Calculations on the (0001) surface plane of hexagonal germanium dioxide (film 7.7 angstroms in thickness) with RPBE yield a γ_surf of 0.7 J/m2.

With DFT (PBEsol), we obtain for Li4H8O4I3Cl (space group Pm) an avg. distance from I to its 2 NNs of 2.512 Å.

Calculations on the (10-10) surface plane of palladium silicide (space group P-62m) (film 22.2 angstroms in thickness) with DFT (PBEsol) (remark: doubtful: it includes the strain energy of another functional's geometry) yield a γ_surf of 1.8 J/m2.

With DFT (PBE), we obtain for the (100) surface plane of TiAl3-type Ga3Ta (film 5.8 angstroms in thickness) a work function of 4.4 eV.

Calculations on the (111) surface of L12 Ni3Fe (space group Pm-3m) (4.0 Å film) with DFT (PBEsol) (remark: doubtful) yield an electronic DOS in a window of about ±0.2 eV centered on the Fermi energy of 1.184 states/eV per atom.

With HSE06@PBE, we obtain for a 2D sheet of hafnium platinum sulfide HfPt2S6 (space group P-31m) (2-layer-thick film) an E_vac − E_VBM of 6.7 eV.

Calculations on the (10-10) surface plane of 4H-germanium (3.5 Å thick hydrogen-passivated film) with r²SCAN+D3(BJ) (remark: doubtful: it includes the strain energy of another functional's geometry) yield an excess energy per unit surface area vs. the bulk and free H2 molecules of 0.348 J/m2.

Calculations on ordered Cd0.4Hg0.6Se0.2Te0.8 (space group Imm2) with DFT (PBE) yield a lowest zone-centre optic mode frequency (negative when imaginary) of 17.52 1/cm.